DFT results

1. trigonal Ti<sub>6</sub>CN [P-31c, no. 163]: LDA μ<sub>s</sub> (repulsion due to spin fluctuations) 0.30